DFT results

Crystal  Space group  Case  Functional  Remark  Result
Cd4 Cu1 Rh1  I422, no. 97  -  GGA-PBE  doubtful: the k-mesh, or the interpolation on it, may be too coarse  electronic DOS in a window of about ±0.2 eV centered on the Fermi energy 0.222 states/eV per atom
Co1 Cu1 Fe1 Pd1  Pmmm, no. 47  -  PET-OMat-S (machine-learned potential)  -  volume per atom 12.6 Å3/atom
Ag5 Cl2 P1 S4  Amm2, no. 38  sheared by +2.25% between the [001] and [100] axes  GGA-PBEsol  -  nearest-neighbor distance averaged over all atoms 2.318 Å; shortest bond length from P to its first coordination sphere 2.075 Å; distance from phosphorus to the furthest atom in its first coordination sphere 2.080 Å
Ru3SiGe4  P3m1  -2.25% biaxial strain in the (0001) plane  GGA-PBEsol  -  calculated bandgap 0.00 eV